First-principles data

* PtAu2In4Al2 [P-3m1]: r2SCAN net magnetization 0.00 Bohr magnetons per atom
* Cs2Ge2O3 [I213, No. 199]: r2SCAN+rVV10 net magnetization 0.00 Bohr magnetons per atom